- β-N4Si3 (P6_3/m, No. 176), Al on the Si site neighboring Si on the N site: DFT-r2SCAN (remark: Al_Si–Si_N(+4) may not be converged) (4+/2+) thermodynamic transition level above the valence band edge -0.20 eV
- La2Al4O9 (Pbam), (100) surface, ending in La (out of LaAlO2) over AlO2 (out of LaAlO2) and 2 O, from the bulk band edges: DFT-HSE06 IP 3.7 eV